DFT results

According to r2SCAN, a Ga atom (with a share of the trapped electrons; neighbours O at 1.85, 1.87 and 2.02 Å; nearest metal Ga at 2.55 Å; 1.7 Å from the defect) at an O vacancy (charge 0; the missing O was bonded to 2 Ga and 1 Zn; nearest metals Ga at 1.5 Å, Ga at 1.7 Å, Ga at 3.5 Å, Ga at 3.6 Å and Zn at 3.6 Å) in amorphous oxide of Ga and Zn in the atomic ratio 1:1 (remark: such values missed their lab check; a learned potential made the glass; includes a lasting rearrangement of the glass) has a quadrupole coupling C_Q of ⁷¹Ga of 19.9 MHz and a field-gradient asymmetry η of 0.52.
At the r2SCAN level, a Ga atom (bonded to 4 O; 3.62 Å from the defect) at an O vacancy with one H 4.0 Å away (charge -1; as H on metal; the missing O was bonded to 2 In and 1 Ga; the metals nearest to the vacant site are Zn at 1.7 Å, In at 2.0 Å, In at 2.5 Å, Zn at 3.0 Å and Ga at 3.5 Å) in a-InGaZnO4 (cooling rate 270 K/ps) (remark: such values missed their lab check; a learned potential made the glass; it may ionize in a larger cell; metals trap two of the electrons, and in HSE06 such forms are almost never as stable as charge +1; the sign means little, as η is near 1) shows a quadrupole coupling C_Q of ⁷¹Ga of -17.4 MHz and a field-gradient asymmetry η of 0.94.
According to HSE06 on r2SCAN geometries, a Ga atom (bonded to 5 O at 1.85 to 2.05 Å) in amorphous In-Ga oxide (In:Ga = 3:1) (defect-free, quenched sample 5) (remark: such values missed their lab check; a learned potential made the glass; the sign means little, as η is near 1) has a quadrupole coupling C_Q of ⁷¹Ga of 6.5 MHz.
According to r2SCAN, a Ga atom (with a share of the trapped electrons; neighbours O at 1.85, 1.88 and 1.92 Å; nearest metal Ga at 2.42 Å; 2.95 Å from the defect) at interstitial H (charge -1; as a hydroxyl; nearest metals Ga at 2.4 Å, Ga at 2.5 Å, Ga at 2.8 Å, Ga at 3.0 Å and Ga at 3.0 Å) in Ga2O3 in the amorphous phase (remark: such values missed their lab check; a learned potential made the glass; metals trap two of the electrons; includes a lasting rearrangement of the glass; the sign means little, as η is near 1) has a quadrupole coupling C_Q of ⁷¹Ga of -20.7 MHz and a field-gradient asymmetry η of 0.94.
At the HSE06 on r2SCAN geometries level, a Ga atom (bonded to 4 O; 3.98 Å from the defect) at an O vacancy (charge +2; the missing O was bonded to 4 In; nearest metals In at 2.2 Å, In at 2.6 Å, In at 2.7 Å, In at 3.1 Å and In at 3.6 Å) in a-InGaZnO (In:Ga:Zn = 3:1:1) (remark: such values missed their lab check; a learned potential made the glass) shows a quadrupole coupling C_Q of ⁷¹Ga of -24.2 MHz.
At the r2SCAN level, a Ga atom (bonded to 4 O; 3.56 Å from the defect) at interstitial H (charge +1; as a hydroxyl; nearest metals Ga at 2.6 Å, Ga at 2.6 Å, Ga at 2.7 Å, Ga at 3.1 Å and In at 3.3 Å) in amorphous oxide of In and Ga in the atomic ratio 1:2 (remark: such values missed their lab check; a learned potential made the glass; includes a lasting rearrangement of the glass) shows a quadrupole coupling C_Q of ⁷¹Ga of -12.7 MHz and a field-gradient asymmetry η of 0.82.
According to HSE06 on r2SCAN geometries, a Ga atom (bonded to 4 O; 2.44 Å from the defect) at an O vacancy holding two H (charge +2; as one H on metal and a hydroxyl; the missing O was bonded to 2 Ga and 1 Zn; nearest metals Ga at 1.8 Å, Ga at 1.9 Å, Zn at 3.2 Å, Ga at 3.4 Å and Ga at 3.5 Å) in amorphous oxide of Ga and Zn in the atomic ratio 2:1 (remark: such values missed their lab check; a learned potential made the glass) has a quadrupole coupling C_Q of ⁷¹Ga of 14.4 MHz.
According to r2SCAN, a Ga atom (bonded to 4 O at 1.85 to 1.89 Å) (the highest in coupling of 3 such) in amorphous oxide of In and Ga in the atomic ratio 1:5 (pristine, quenched model 7) (remark: such values missed their lab check; a learned potential made the glass) has a quadrupole coupling C_Q of ⁷¹Ga of 22.1 MHz and a field-gradient asymmetry η of 0.64.
According to LAK on r2SCAN geometries, a Ga atom (bonded to 4 O; 3.96 Å from the defect) at interstitial H (charge +1; as a hydroxyl; nearest metals Ga at 2.4 Å, Ga at 2.7 Å, In at 2.8 Å, In at 2.8 Å and In at 2.8 Å) in amorphous oxide of In and Ga in the atomic ratio 1:1 (remark: such values missed their lab check; a learned potential made the glass) has a quadrupole coupling C_Q of ⁷¹Ga of -26.0 MHz.
According to HSE06 on r2SCAN geometries, a Ga atom (bonded to 4 O at 1.81 to 1.91 Å) in a-InGaZnO (In:Ga:Zn = 1:3:6) (pristine, quenched model 5) (remark: such values missed their lab check; a learned potential made the glass; the sign means little, as η is near 1) has a quadrupole coupling C_Q of ⁷¹Ga of 18.6 MHz.
At the HSE06 on r2SCAN geometries level, a Ga atom (bonded to 4 O at 1.82 to 1.89 Å) (the lower in coupling of 2 such) in amorphous Ga-Zn oxide (Ga:Zn = 5:1) (defect-free, quenched sample 7) (remark: such values missed their lab check; a learned potential made the glass) shows a quadrupole coupling C_Q of ⁷¹Ga of 8.2 MHz.
According to r2SCAN, a Ga atom (bonded to 4 O; 3.23 Å from the defect) at an O vacancy (charge +2; the missing O was bonded to 2 Ga and 1 Zn; nearest metals Ga at 2.0 Å, Zn at 2.1 Å, Zn at 2.7 Å, Ga at 3.2 Å and Ga at 3.2 Å) in a-InGaZnO (In:Ga:Zn = 2:3:1) (remark: such values missed their lab check; a learned potential made the glass; includes a lasting rearrangement of the glass) has a quadrupole coupling C_Q of ⁷¹Ga of 20.4 MHz and a field-gradient asymmetry η of 0.72.
At the HSE06 on r2SCAN geometries level, a Ga atom (bonded to 4 O at 1.81 to 1.92 Å) (the lower in coupling of 2 such) in a-InGaZnO (In:Ga:Zn = 1:4:1) (pristine, quenched model 7) (remark: such values missed their lab check; a learned potential made the glass) shows a quadrupole coupling C_Q of ⁷¹Ga of -19.8 MHz.
According to r2SCAN, a Ga atom (bonded to 4 O; 2.88 Å from the defect) at an O vacancy (charge +2; the missing O was bonded to 2 Ga and 1 Zn; nearest metals Ga at 2.5 Å, Zn at 2.7 Å, Ga at 2.7 Å, Ga at 2.9 Å and Ga at 3.1 Å) in a-InGaZnO (In:Ga:Zn = 1:2:1) (remark: such values missed their lab check; a learned potential made the glass) has a quadrupole coupling C_Q of ⁷¹Ga of -10.5 MHz and a field-gradient asymmetry η of 0.67.
According to HSE06 on r2SCAN geometries, a Ga atom (bonded to 4 O at 1.83 to 1.88 Å) in amorphous oxide of Ga and Zn in the atomic ratio 1:2 (pristine, quenched model 5) (remark: such values missed their lab check; a learned potential made the glass) has a quadrupole coupling C_Q of ⁷¹Ga of 15.9 MHz.
At the r2SCAN level, a Ga atom (bonded to 4 O at 1.79 to 1.90 Å) in amorphous In-Ga-Zn oxide (In:Ga:Zn = 3:2:1) (defect-free, quenched sample 4) (remark: such values missed their lab check; a learned potential made the glass) shows a quadrupole coupling C_Q of ⁷¹Ga of 22.5 MHz and a field-gradient asymmetry η of 0.83.